Computed values

Within rev-vdW-DF2, TaF5(g) + 39/4 SiH2Cl2(g) → TaSi2(s) + 5/4 SiF4(g) + 13/2 SiHCl3(g) + 13/2 H2(g) (remark: this method missed its lab check, putting depositions too far uphill) is found to have an electronic reaction energy ΔEr of -3.13 eV, a reaction free energy at 200 °C with each gas at 1 bar of -4.44 eV, a reaction free energy at 300 °C with each gas at 1 bar of -4.66 eV and a reaction free energy at 400 °C with each gas at 1 bar of -4.91 eV.
Within DD-r2SCAN, the vacancy-Sn pair (V_O–Sn_Ga) in IGZO (InGaZnO4) in P2/m (no cation disorder, O site with first shell of 2 Ga + 2 Zn at mean distance 1.99 Å, net spin moment 1 μB in charge state +2 and 0 μB in charge state +1) (remark: one charge is never the lowest (negative U); the pair isn't bound at some charges; such values missed their lab check) is found to have a reorganisation energy λ for q = +2, starting at the q = +1 equilibrium geometry of 1.07 eV, a S (q = +2, from the q = +1 geometry) of 43, an effective vibrational energy ħΩ of the charge +2 state along the +2/+1 configuration coordinate of 21 meV, a reorganisation energy λ for q = +1, starting at the q = +2 equilibrium geometry of 1.13 eV, a S (q = +1, from the q = +2 geometry) of 42 and an effective vibrational energy ħΩ of the charge +1 state along the +2/+1 configuration coordinate of 23 meV.
TS2 for Si–Ge cleavage in Si(GeH3)F2-GeH3 (SiGe cluster model) by F⁻ in water (3 further explicit waters, etchant at 1 mol/L, associative path; at this point: Si-Ge breaks) was studied in ωB97M-V/SMD//B3LYP-D4, where its Si-Ge Wiberg bond order (bond to the leaving group) equals 0.13, its IAO-derived charge of the silicon center equals 1.64 e and its intrinsic atomic orbital (IAO) charge of the departing germanium equals -0.37 e.
Within LDA, antipolar orthorhombic (Pbca) ZrO2 with Ce on 6.25% of the cation sites, with the dopants filling adjacent cation planes in turn, normal to the polar phase's c axis (fully relaxed Zr30Ce2O64 supercell) is found to have a shortest edge length of the pseudo-cubic unit cell of 5.018 Å, an intermediate axis length of the pseudocubic unit cell of 5.055 Å and a longest pseudocubic lattice parameter of 5.227 Å.
the aqueous reaction H3PO4 + [Ga(OH)3(NH2)]⁻ → NH3 + [P(O)(OH)2(OGa(OH)3)]⁻ (undissociated molecules at 1 mol/L in pure water, no explicit solvent) was studied in ωB97M-V/SMD//B3LYP-D4 (remark: checked against only a few measurements), where its free-energy change ΔG from reactants to products at 25 °C equals -103.8 kJ mol⁻¹ and its electronic reaction energy equals -126.1 kJ mol⁻¹.
Within r²SCAN, a La-on-Zr substitution (La_Zr) in HZO (HfZrO4) in Pc (polar orthorhombic phase, alternating Hf/Zr (001) layers, charge state -1) (remark: such values missed their lab check) is found to have an initial-state O 1s BE shift vs. pristine bulk (one atom, 3.0 Å from defect center) of -0.01 eV, an initial-state O 1s BE shift vs. pristine bulk (one atom, 3.5 Å from defect center) of -0.10 eV, an initial-state O 1s BE shift vs. pristine bulk (one atom, 3.6 Å from defect center) of -0.12 eV and an initial-state O 1s BE shift vs. pristine bulk (one atom, 4.6 Å from defect center) of -0.30 eV.
Within r²SCAN, hexagonal Laves phase WBe2 is found to have a cell length a of 4.441 Å and a unit-cell parameter c of 7.304 Å. Measurements on it find a = 4.446, c = 7.289 Å (MgZn2 type (C14), X-ray diffraction).
the gas-phase reaction of Ru(C6H6) with NH3 giving the oxidative-addition product RuH(C6H6)(NH2) was studied in transition-state theory with Eckart tunneling on PW6B95-D3(BJ)//ωB97X-D3(BJ) (ωB97X-V for some structures) (remark: the same calculation in ωB97M-V missed its lab check on rates; needs a change of spin, so may be far slower; may be far slower at low pressure), where its log₁₀ k∞ at 100 °C (triplet PES, k∞ in cm³ molec⁻¹ s⁻¹) equals -14.8, its log₁₀ k∞ at 200 °C (triplet PES, k∞ in cm³ molec⁻¹ s⁻¹) equals -14.3, its log₁₀ k∞ at 300 °C (triplet PES, k∞ in cm³ molec⁻¹ s⁻¹) equals -13.9 and its log₁₀ k∞ at 400 °C (triplet PES, k∞ in cm³ molec⁻¹ s⁻¹) equals -13.6.
Within transition-state theory with Eckart tunneling on r2SCAN-D4//ωB97X-D3(BJ), the gas-phase abstraction SnCl2 + SiH3 → SnCl + SiH3Cl (remark: overstated, as the saddle lies below the reactants) is found to have a decadic logarithm of the reaction rate constant in cm³ per molecule per second at 100 °C in the high-pressure limit of -9.4, a decadic logarithm of the reaction rate constant in cm³ per molecule per second at 200 °C in the high-pressure limit of -9.7, a decadic logarithm of the reaction rate constant in cm³ per molecule per second at 300 °C in the high-pressure limit of -10.2 and a decadic logarithm of the reaction rate constant in cm³ per molecule per second at 400 °C in the high-pressure limit of -10.7.
Within rev-vdW-DF2, tmeda adsorbed on Al/Co-terminated CoAl(110) (tmeda: tetramethylethylenediamine) is found to have a shortest interfacial N–Al bond, adsorbate N to surface Al of 2.35 Å, a maximum C-N bond length within the adsorbate of 1.49 Å and an adsorbate C–C bond length of 1.52 Å.
Within PBEsol, ruthenium (Ru) in Fm-3m (under [111] uniaxial tensile stress) (remark: past the first instability in r2SCAN) is found to have a true axial stress σt under 20% tensile strain of 54.5 GPa, a true axial stress σt under 22.5% tensile strain of 53.7 GPa and a true axial stress σt under 25% tensile strain of 52.2 GPa.
Within r2SCAN+rVV10, the etch step (*N)SiF3 + HF(g) → *NH + SiF4(g) (HF breaking the last Si-N back bond; once the site has reacted with 2 HF) on amorphous Si3N4 with 4.3 × 10¹⁴ F/cm² and 4.3 × 10¹⁴ NH/cm² (Si site with initial Si-F bond lengths of 1.57, 1.58 and 1.58 Å and Si-N of 1.67 Å, cleavage of the 1.67 Å bond, 1.16 nm² surface cell) (remark: one patch of a glass that a learned potential made; one site of one small amorphous model; the surface is metastable, as it has a lower form) is found to have an energy of the highest occupied state of the initial slab, referenced to vacuum of -6.19 eV and a LUMO level of the slab before the etch step (E_vac = 0) of -1.97 eV.
Within ωB97M-V/C-PCM//B3LYP-D4, F⁻-induced Si-O bond rupture with NH4⁺ present in the Si(OSiH3)3-OH cluster model of SiO2 in aqueous media (microsolvated by 3 additional H2O, c(preassociated etchant) = 1 mol/L, associative path) (remark: this method missed its lab check) is found to have a free energy of activation ΔG_act (25 °C, max. rise from reactants or any prior minimum) of 62.1 kJ mol⁻¹ and a base-10 logarithm of the per-bond Eyring rate in s⁻¹ at 25 °C and a pre-associated etchant concentration of 1 mol L⁻¹ of 1.9.
Within HSE06, F on O's site in amorphous In-Ga oxide (In:Ga = 3:1) (at an O site originally bonded to Ga at 1.89 Å, Ga at 1.98 Å, In at 2.15 Å, In at 2.45 Å, Fermi level at the conduction band minimum, against ½F2 and ½O2) (remark: a learned potential made the glass; not checked against measurements; one site in one model) is found to have a charged-state formation energy (q = +1) of -1.03 eV and a charged-state formation energy (q = -1) of 2.15 eV.
Within r2SCAN+rVV10, the band of the bend of OH bonded to two Al (mixed with the rock of CH3 bonded to Si; the 2nd highest in wavenumber of 3 such; 2 modes per cell) at the reacting site after the step O-H* + SiMe3Cl → O-SiMe3* + HCl on surface-hydroxylated α-Al2O3(0001) with bridge-bonded OH at an areal density of 15.3 nm⁻² (slab model with a cell area of 1.4 nm²) (remark: such values missed their lab check in r2SCAN+rVV10; the product may have lower forms) is found to have an ω_harm (intensity-weighted mean) of 853 cm^-1 and a harmonic wavenumber ν̃ of the deuterated analogue (D instead of H) of 681 cm^-1.
The migration of a lattice Si atom into a neighboring V_Si site in hafnium monosilicide (HfSi) in Pnma (jump distance 3.77 Å, fractional displacement (0, 1, 0)) was studied in RPBE + a wind-force scattering model (remark: the same calculation in r2SCAN missed its lab check; its sign is often wrong in transition metals), where its wind effective charge–resistivity product K for current along the hop direction (negative if the atom is pushed with the electrons) equals 270 micro-ohm cm.